Calculated properties

MgPb3S2Se2 (R-3m)
functional: PET-OMat-S (machine-learned potential)
bulk modulus: 52 GPa